Crystal	Symmetry	System	Method	Remark	Result	expt.
ScAlSe3	P3m1, trigonal	Pb-for-Al substitution, 1/7 substitution	LAK	doubtful: it includes the strain energy of another functional's geometry	ΔE_sub 2.02 eV	-
TiTaSi4	F222	As substituting for Si (14-fold site), 1 in 24	DFT (PBEsol)	-	ΔE_sub 0.49 eV	-
ReWMo2O12	I4mm, tetragonal	-	DFT (PBEsol)	-	N(E) within ~0.4 eV of EF 0.139 states/eV per atom; excess enthalpy over a mechanical mixture of P4mm WMoO6 and P4mm ReMoO6 2.948 meV atom⁻¹	-
Ru2Si(001) surface	Pnma, orthorhombic	11.1-Å-thick slab	DFT (PBEsol)	-	average nearest-neighbour interatomic distance 2.415 angstrom; slab thickness d between the centres of the outermost atoms 9.591 angstrom; separation of the closest pair of atoms 2.327 angstrom	-
Pt2Mo-type VNi2(001) surface	Immm, orthorhombic	15.0-Å-thick slab	DFT (PBE)	-	surface energy 2.93 J/m²	-
BiScSe2Te	R3m	sheet, 1 layer	optB88-vdW	doubtful	ionization energy 6.02 eV	-
TiCo2Mn(110) surface	Fm-3m, cubic	4.0-Å-thick slab	DFT-LDA	-	N(E) within ~0.2 eV of EF 1.139 states/eV per atom; highest spin moment of any atom 2.575 μB	-
LaRhGe3	Fmm2, orthorhombic	neutral Ge vacancy (5-fold site), biaxially strained by +1.2% in the (110) plane (ordered-cell indices), supercell of 25 atoms	optB88-vdW	-	N(E) within ~0.4 eV of EF 0.341 states/eV per atom	-
NiPtGeSi	Pmn21	(100) surface, 5.3 Å film	DFT (PBEsol)	-	surface energy 1.70 J/m²	-
ReMoW2S8	-	neutral S antisite on the W site in a sheet, 36 atoms per supercell	DFT (PBEsol)	-	out-of-plane distance between the outermost atoms 3.231 angstrom; average nearest-neighbor outward relaxation at the defect site 0.042 angstrom; maximum host-atom displacement 0.218 angstrom	-
In2GaP3	Imm2	(010) surface, 6.1 Å film	DFT (r2SCAN)	-	surface energy 0.83 J/m²	-
TaMo2S5Se	Cm, monoclinic	two-dimensional (2D) nanosheet, 2L	PBE+D3(BJ)	-	cleaving energy 0.62 J/m²	-
Al6PAs3Sb2	P1	Te substituting for As (site 3 of 3), 1 in 9	DFT (PBE)	-	calculated widest band gap in the vicinity of the Fermi level 0.853 eV; calculated HOMO-LUMO gap 0.000 eV	-
NiAs-type SnCu(10-10) surface	P6_3/mmc, hexagonal	3.6-Å-thick slab	DFT (PBEsol)	doubtful	WF 4.38 eV	-
Ta2SeS3	P3m1, trigonal	-	PBE+D3(BJ)	-	N(E) within ~0.4 eV of EF 0.456 states/eV per atom	-
SrPbTi2O6	Pmm2	Nb substituting for Ti, 1 in 8	DFT (r2SCAN)	-	length of lattice vector a 3.927 angstrom; unit cell dimension b 7.870 angstrom; c lattice constant 4.024 angstrom; mean distance between the dopant and its 6 nearest neighbours 1.995 angstrom; relative variation of the volume per atom 0.520 %	-
rutile TiO2	P42/mnm	(100) surface, 11.5 Å film	DFT (r2SCAN)	-	EA 5.54 eV	TiO2 (rutile, P42/mnm): electron affinity 4 eV (single crystal, vacuum-reduced n-type, derived using Au work function 4.9 eV, Au Schottky barrier height)
Ta2W4CN5	Cm	O substituting for N (site 2 of 5), 20% O	DFT (r2SCAN)	doubtful: the result may have an error that comes from the set-up or the analysis	mean distance between the dopant and its 6 nearest neighbours 2.259 angstrom	-
CuInSe2(11-20) surface	R3m, rhombohedral	8.2-Å-thick slab	DFT (PBEsol)	-	surface energy 0.35 J/m²	-
HfSTe	P3m1, trigonal	two-dimensional (2D) nanosheet, 4L	DFT (PBE)	-	N(E) within ~0.2 eV of EF 0.213 states/eV per atom	-
PbSnSeTe(11-20) surface	R3m, rhombohedral	8.9-Å-thick slab	DFT (PBE)	-	calculated minimum direct band gap 0.897 eV	-
Cd6TeS3Se2	Cm	neutral Cd vacancy (site 6 of 6), 36-atom cell, from the pure elements	PET-OMat-S+D3(BJ) (machine-learned potential)	-	E_f 3.05 eV	-
Au(001) surface	-	6.2-Å-thick slab	revPBE+D3(BJ)	-	N(E) within ~0.2 eV of EF 0.322 states/eV per atom	-
MnTe	Cmc2_1, orthorhombic	neutral Mn antisite on the Te site, 32-atom supercell, Mn-rich conditions	PET-OMat-S (machine-learned potential)	doubtful	E_f 4.05 eV	-